Computed values

bare W(110), reaction Ru(tmm)(CO)3 → C7H5O3Ru* + H* (by C-H scission; Ru(tmm)(CO)3 = tricarbonyl(trimethylenemethane)ruthenium) at a full inhibitor layer of acetylacetone (enol) (bound by Hacac → C5H7O2* + ½ H2; 2.7 per nm²), less one molecule per cell,, 1.48 nm² cell; r2SCAN+rVV10; transition-state C–H distance (reacting atoms): 1.49 Å; transition-state H–W distance (reacting atoms): 2.67 Å; transition-state C–W distance (reacting atoms): 2.41 Å
gaseous Mo(MeCp), name: (methylcyclopentadienyl)molybdenum; r2SCAN-D4//ωB97X-D3(BJ); electronic spin-splitting energy, E(S = 1/2) − E(S = 5/2): 0.41 eV; relative electronic energy of the quartet state (sextet = 0): 0.24 eV
amorphous HfO2 with 6.7 OH per nm², reaction O-[C4H12NSi]* + HfI4 → O-HfI3* + [C4H12NSi]I at a full inhibitor layer of bis(dimethylamino)dimethylsilane (bound by SiMe2(NMe2)2 + H* → SiC4H12N* + C2H7N; 1.7 per nm²), 1.19 nm² cell; ωB97M-V//r2SCAN+rVV10 (remark: not checked against measurements; one patch of a glass that a learned potential made); reaction energy with the products still adsorbed, referenced to the separated reactants: -0.68 eV; energy of the separated products relative to the separated reactants: -0.13 eV
Al adatom on fcc Al(331), non-reconstructed surface; RPBE (remark: the same calculation in r2SCAN missed its lab check); E_m (∥ [-110]): 0.39 eV; overall activation energy of [-110]-direction diffusion (formation and migration combined): 0.60 eV; migration barrier perpendicular to [-110]: 0.68 eV; diffusion activation energy E_A ⊥ [-110] (formation plus migration): 0.89 eV
free-standing monolayer 1H-MoS2 with a 21.8°, Mo-Mo-bonded 5-7 tilt boundary and one adsorbed Cs atom; HSE06+rVV10 on r2SCAN+rVV10 geometries (remark: not checked against measurements); cross-layer diffusion barrier starting at the landing site: 7.00 eV
the a fault with a vector of about [0.32 -0.5 0.18], which began as the Al-rich antiphase boundary on (1 0 1) with displacement vector 1/2[1 -1 0] in L12 Al3Sc; PBEsol + Landauer transport (remark: the same calculation in r2SCAN missed its lab check on pure metals' clean boundaries; it slid to another displacement vector as it relaxed); area-specific resistance: 0.753 fΩ m²; 1 − T̄ (T̄ = mean electron transmission probability): 30.2 %; Landauer conductance per unit cross-sectional area: 0.4012 ×10¹⁵ S/m²
isolated gold atom on a free-standing hexagonal BN monolayer with a quadruple vacancy, formed by removing one N atom and the three atoms bonded to it; r2SCAN+rVV10 (remark: not checked against measurements; the atom falls into the opening, which then holds it; a hop in from further out wasn't calculated; leaving the opening costs more); cross-layer diffusion barrier starting at the landing site: 0.00 eV
the sublimation 1/2 Al2(C7H8NO)2(Me)4(s) → AlC9H14NO(g) (C7H8NO has SMILES CC([O-])c1ccccn1), molecular crystal, space group P2/c, 2 formula units per primitive cell, hypothetical packing copied from the Ga analogue; r2SCAN-D4//rev-vdW-DF2 (remark: the same calculation in rev-vdW-DF2 missed its lab check on differences between like compounds); magnitude of the static lattice energy (vibrations neglected): 146.1 kJ mol⁻¹; ΔH_subl at 298 K (est., static energy less 2RT): 141.1 kJ mol⁻¹
HfF4(100) facet, reaction Hf(NMe2)* + F* + Ga(NMe2)3(g) → Hf(NMe2)2* + GaF(NMe2)2(g) at a top Hf atom (originally bonded to 6 F), 1.52 nm² supercell; ωB97M-V//r2SCAN+rVV10 (remark: not checked against measurements; a state may be metastable); reaction energy for uptake of the ligand: 0.22 eV
gas-phase reaction [FeBr2]2 → 2 FeBr2; a collision-limit estimate on ωB97M-V//PBE0-D3(BJ) (remark: not checked against measurements; spin-contaminated; a ground state's spin is unsure); log10 of the upper-bound first-order rate constant (s⁻¹) in the high-pressure limit at 200 °C: 2.3; log10 of the upper-bound first-order rate constant (s⁻¹) in the high-pressure limit at 300 °C: 5.1; log10 of the upper-bound first-order rate constant (s⁻¹) in the high-pressure limit at 400 °C: 7.1
amorphous Si3N4 with surface densities of 4.3 NH2 and 4.3 NH per nm², reaction [C2H3O2]* + HfCp2Cl2 → Cl* + [C2H3O2]Hf(C5H5)2Cl (HfCp2Cl2 = dichlorobis(cyclopentadienyl)hafnium) at a full inhibitor layer of acetic acid (bound by AcOH + NH2* → C2H3O2* + NH3; 4.3 per nm²), less one molecule per cell,, surface cell area 1.16 nm²; ωB97M-V//r2SCAN+rVV10 (remark: not checked against measurements; its edge-sharing tetrahedra may be unusually reactive; one patch of a glass that a learned potential made; the slab has a lower form); transition-state energy referenced to the reactants at infinite separation: 1.43 eV; E_a from the adsorbed state: 2.63 eV; reaction energy with the products still adsorbed, referenced to the separated reactants: -0.55 eV; energy of the separated products relative to the separated reactants: 0.38 eV
decomposition of adsorbed Ti(CH3CH(CH2)CH3)I3 into adsorbed TiI3 and adsorbed CH3CH(CH2)CH3 on the Al-terminated (110) surface of Al3Ti; harmonic transition-state theory on optB88-vdW//rev-vdW-DF2 (remark: the same calculation in rev-vdW-DF2 missed its lab check on barriers; the program warned about an electronic state); log10(k_1/s⁻¹), forward step, T = 200 °C: 8.6; log10(k_1/s⁻¹), forward step, T = 300 °C: 9.4; log10(k_1/s⁻¹), forward step, T = 400 °C: 9.9; base-10 logarithm of the per-site reverse rate constant in s⁻¹ at 300 °C and unit coverages: 7.5
the reaction SiCl2N(CH3)2* → N(CH3)2* + SiCl2* on Si-terminated Mo3Si(110); r2SCAN+rVV10//rev-vdW-DF2 (remark: not checked against measurements); ΔE_rxn (species adsorbed separately): 0.43 eV
wurtzite AlN doped with 33.3% Gd on the cation sites, (0001) film, biaxial strain ε = +1%, one quasi-random cation arrangement in an Al32Gd16N48 cell; r2SCAN+rVV10 (remark: this method missed its lab check); kt²: 12.0 %
amorphous-phase MgSiO3, reaction Mg-O + HF → Mg-F + H-O of one molecule with one Mg-O bond, at one 3.05 Å bond picked as typical, with the attacked Mg bonded to 5 O, and the leaving O to 2 Si at angles of 77° and 149° to the bond; r2SCAN+rVV10 (remark: this method missed its lab check on reaction energies; a learned potential made the glass; other bonds change too; the search is unsure in glasses with a metal; the attacked bond doesn't fully break; counted from a lower form of the glass); reaction free energy ΔG (T = 25 °C, p = 1 bar for each gas): 0.70 eV; reaction free energy ΔG (T = 400 °C, p = 1 bar for each gas): 1.28 eV; reaction free energy ΔG (T = 900 °C, p = 1 bar for each gas): 2.01 eV
Cu2 O1 (space group Pn-3m, No. 224), interstitial chromium, Δμ_i = 0 for all elements, relative to the elemental phases; r2SCAN with HSE06 band edges (remark: a lower state may be missing; the guest may have taken a host atom's site; not checked against measurements); formation energy (E_F = E_g/2): 1.55 eV; q minimizing the formation energy E_f(q) at E_F = E_g/2 above the VBM: 1 e
reaction Rh(CH2CHCH2)3* + O* → Rh(CH2CHCH2)2* + CH2CHCH2O* on Rh(111) precovered with 5.7 CO per nm², supercell area of 1.57 nm²; RPBE//rev-vdW-DF2 (remark: the barrier may be too low, as DFT didn't follow the whole path; DFT didn't follow the whole path); reaction barrier referenced to the separately adsorbed reactants: 1.56 eV; E_a,rev (from separately adsorbed products): 1.89 eV
amorphous SiO2 film surface with an areal OH density of 4.1/nm², reaction O-[C3H9Si]* + Hf(MeCp)2Me2 → O-Hf(MeCp)2Me* + [C3H9Si]Me (Hf(MeCp)2Me2 = dimethylbis(methylcyclopentadienyl)hafnium) at a full inhibitor layer of (dimethylamino)trimethylsilane (bound by SiMe3(NMe2) + H* → SiC3H9* + C2H7N; 2.8 per nm²), A = 1.45 nm², P = 10 Pa; transition-state theory on rev-vdW-DF2//r2SCAN+rVV10 (remark: not checked against measurements; a higher saddle may lie on the way; one patch of a glass that a learned potential made; the slab has a lower form; with estimated vibrations); log10 of the net rate per site in s⁻¹ at 150 °C, ignoring competing reactions: -33.8; log10 of the net rate per site in s⁻¹ at 250 °C, ignoring competing reactions: -27.8; log10 of the net rate per site in s⁻¹ at 350 °C, ignoring competing reactions: -23.7
InAs (space group F-43m), intrinsic stacking fault on (111), under 3% compressive strain along the plane's normal, counting the work against that constant stress; PBEsol on r2SCAN geometries (remark: not checked against measurements); fault energy per unit area: 39.8 mJ/m²
amorphous mixed oxide of indium, gallium and zinc in the atomic proportions 4:2:3, O atom (bonded to 3 In; 3.08 Å from the defect) at interstitial H (charge +1; as a hydroxyl; nearest metals Zn at 2.3 Å, In at 2.6 Å, In at 2.6 Å, Zn at 2.6 Å and In at 3.0 Å); r²SCAN (remark: not checked against measurements; a learned potential made the glass; the structure isn't a minimum in HSE06; includes a lasting rearrangement of the glass; without the cell's charged background, about 0.2 eV higher per unit of positive charge; with the core hole its sign may differ); O 1s XPS binding energy shift (initial-state approximation) referenced to the mean of all O sites in the defect-free film: -0.49 eV; initial-state O 1s core-level binding energy shift relative to the same atom in the defect-free structure: -0.01 eV
amorphous In-Ga-Zn oxide (In:Ga:Zn = 3:2:1), Ga atom (bonded to 4 O; 3.28 Å from the defect) at an O vacancy holding two H (charge 0; as two H on metals; the missing O was bonded to 2 In and 1 Zn; nearest metals In at 2.0 Å, Zn at 2.3 Å, In at 2.4 Å, Ga at 2.8 Å and Ga at 3.4 Å); HSE06 on r2SCAN geometries (remark: such values missed their lab check; a learned potential made the glass; the sign means little, as η is near 1); NQCC C_Q for Ga-71: 10.9 MHz
gas-phase electron-impact dissociative ionization e + AlCl2Br → AlCl2⁺ + Br + 2e; PBE0-D3(BJ)//ωB97X-D3(BJ) (remark: not checked against measurements); thermochemical threshold at 0 K: 12.08 eV
homogeneous gas reaction in which SiH(CH3)3 and Zn(C2H5)2 swap ligands to yield Si(CH2CH3)(CH3)3 and ZnH(C2H5); transition-state theory with Eckart tunneling on ωB97M-V//ωB97X-D3(BJ) (remark: not checked against measurements); log₁₀ reaction probability per collision (100 °C, high-pressure limit): -26.2; log₁₀ reaction probability per collision (200 °C, high-pressure limit): -22.0; log₁₀ reaction probability per collision (300 °C, high-pressure limit): -19.2; log₁₀ reaction probability per collision (400 °C, high-pressure limit): -17.3
amorphous InGaZnO4 of low density (4.75 g/cm³), O atom (bonded to 1 In, 1 Ga and 1 Zn; 3.60 Å from the defect) at interstitial H (charge +1; as a hydroxyl; nearest metals Ga at 2.4 Å, Zn at 2.5 Å, Zn at 2.7 Å, Zn at 2.7 Å and Zn at 3.2 Å); r²SCAN (remark: such values missed their lab check; a learned potential made the glass); ¹⁷O C_Q: 4.28 MHz; asymmetry parameter η of the electric field gradient tensor: 0.28
single H trapped at an O vacancy in amorphous In–Ga–O with an In:Ga cation ratio of 3:1, averaged over sites; HISS (remark: a learned potential made the glass; not checked against measurements; leaves out levels buried in the valence band, so may be too shallow; some of its traps are shallow in r2SCAN, and may ionise in a larger cell); occupied defect-state KS energy minus CBM energy, charge -1: -1.01 eV
La,Nb-codoped polar orthorhombic HfO2 (Pca2₁) with 6.25% La and 6.25% Nb on the cation sites, fully relaxed (zero stress), one Hf28La2Nb2O64 SQS realization, single ferroelectric domain, Voigt axes 1 ∥ long lattice vector and 3 ∥ P counted from fluorite; HSE06 (remark: not checked against measurements); piezoelectric tensor element e33: -1.50 C/m²; piezoelectric tensor element e31: -2.40 C/m²; piezoelectric tensor element e32: -1.54 C/m²; piezoelectric tensor element e15: -0.38 C/m²; piezoelectric tensor element e24: 0.57 C/m²
gas-phase reaction Hf(NMe2)4 → HfH(NMe2)3 + MeN=CH2; ωB97M-V//PBE0-D3(BJ) (remark: not checked against measurements); enthalpy change of the reaction at 298 K: 186.1 kJ mol⁻¹; ΔG (298 K, 1 bar): 139 kJ mol⁻¹; ΔG (500 K, 1 bar): 104 kJ mol⁻¹; ΔG (700 K, 1 bar): 68 kJ mol⁻¹
a-WO3 with 4.1 OH/nm² (W native oxide model), reaction O-H* + MoO2Cl2 → O-MoOCl2(OH)*, A = 1.46 nm², P = 10 Pa; transition-state theory on HSE06-D3(BJ)//r2SCAN+rVV10 (remark: r2SCAN+rVV10 missed its lab check on sticking probabilities; one patch of a glass that a learned potential made; with estimated vibrations); log10 of the surface reaction rate constant relative to the adsorbed state, k in s⁻¹, T = 250 °C: 10.2
second transition state in the aqueous cleavage of the Si-N bond of SiF-NH at a corner of the cage Si4(NH)6, whose other corners bear H (a cluster model of silicon nitride) by H3PO4, 3 further explicit waters, etchant at 1 mol/L, associative path; at this point: Si-N breaks; ωB97M-V/SMD//B3LYP-D4; Wiberg bond index (WBI) for the Si-N bond to the departing group: 0.23; IAO atomic charge at the Si centre: 1.84 e; IAO charge on the leaving N: -0.98 e
amorphous mixed oxide of indium, gallium and zinc in the atomic proportions 1:3:2, Zn atom (neighbours O at 1.98, 2.00, 2.02 and 2.07 Å; nearest metal Ga at 3.03 Å), defect-free quenched configuration #3; r²SCAN (remark: not checked against measurements; a learned potential made the glass); Zn 1s XPS binding energy shift (initial-state approximation) referenced to the mean of all Zn sites in the defect-free film: -0.29 eV
gas-phase dissociation InMeCl → InCl + CH3; r2SCAN-D4//ωB97X-D3(BJ) (remark: not checked against measurements); dissociation energy at 0 K: 0.57 eV
the gas-phase reaction MoCl5(SMe) → MoCl5 + SMe; PBE0-D3(BJ) (remark: not checked against measurements); bond dissociation enthalpy, ΔH_298: 79.8 kJ mol⁻¹; ΔS_rxn at 298 K and 1 bar: 158 J/(mol K)